Computed values

Pb4S2SeTe (R3m, no. 160), Se_{Te} (q = 0), relative to the pure elements, supercell of 32 atoms
functional: GGA-PBE
formation energy E_f: -0.32 eV